r²SCAN ΔSCF on r²SCAN+rVV10 geometries predicts that a surface W atom (bonded to H and 10 W, and to Si of the adsorbate; level with the adsorbate-free surface's top heavy atom; one of 3 alike) beside the adsorbed product of the step SiH3* → SiH2* + H* (earlier: SiH4 dissociates at its bond to H) on clean (110) surface of tungsten (coverage 0.88 per nm²) (remark: its lab check passed, but had no case like this; the product may have lower forms) has a core-level W 4f7/2 binding energy (from the Fermi level, calibrated to one measured line) of 31.17 eV, a core-level W 4f7/2 binding-energy shift (relative to the substrate's own line) of -0.22 eV, an initial-state part of the W 4f7/2 shift (relative to the substrate's own line) of -0.11 eV and a final-state (screening) part of the W 4f7/2 shift (relative to the substrate's own line) of -0.11 eV.